YAuO2 (space group R-3m), (10-10) face, film thickness 10.2 Å by r²SCAN → surface energy γ 1.90 J/m²
HfGe2SiO8 (space group Pm), neutral Si-site vacancy (V_Si), 48-atom supercell by N12 (remark: doubtful: the moment doesn't fit the electron count, so bands are partly filled on this k-mesh) → net spin magnetic moment per cell 2.261 μ_B, largest on-site spin moment 0.600 μ_B
Cu3FeS4 (space group I-42m), Ga incorporated on the Fe sublattice (Ga_Fe), 1/4 substitution by r²SCAN → cell parameter a 5.219 Å, unit-cell edge length c 10.40 Å, ⟨d⟩ from the doped site to its 4 NNs 2.279 Å, volumetric strain based on volume per atom 0.493 %
Rb4AuICl2 (space group P2/m), neutral I-site vacancy (V_I), supercell size: 32 atoms, reference: pure elements by GGA-PBEsol → defect formation energy 3.49 eV
NbW3S6Se2 (space group P-6m2), neutral S-site vacancy (V_S) (site 1 of 3), 36-atom supercell by OFR2 → mean density of states in a window of roughly ±0.4 eV centred on E_F 0.248 states/eV per atom
MgZnMo2N4 (space group P-3m1), P incorporated on the N sublattice (P_N) (next to 3 Mg and 3 Mo), 1/16 substitution by r²SCAN → calculated largest E_g near the Fermi energy 0.696 eV, calculated energy gap between occupied and unoccupied states 0.696 eV
Fe3C-type Pt3Si, (100) face, film thickness 13.8 Å by PET-OMat-S (machine-learned potential) → surface energy γ 1.50 J/m²
Ba2SnBi2 (space group Cmc21) by HISS → calculated bandgap energy 0.38 eV
SrZnBiSb (space group I4/mmm), (100) surface, 6.7 Å film by PET-OMat-S (machine-learned potential) (remark: doubtful: the cell's symmetry or starting geometry may have kept it from a lower structure) → surface energy γ 0.49 J/m²
erbium stannate (space group Fd-3m), N incorporated on the O sublattice (N_O) (next to 4 Er), 1/28 substitution by GGA-PBEsol → cell parameter a 10.34 Å, ⟨d⟩ from the doped site to its 4 NNs 2.227 Å, volumetric strain based on volume per atom -0.044 %
Sc3IrRhCu (space group C2/m) by SevenNet-0 (machine-learned potential) → atomic volume 17.2 A^3/atom
Y2Rh3Si (space group P6_3/mmc), neutral Rh-site vacancy (V_Rh), supercell size: 36 atoms, reference: pure elements by r2SCAN+SOC (remark: doubtful: it includes the strain energy of another functional's geometry) → defect formation energy 2.57 eV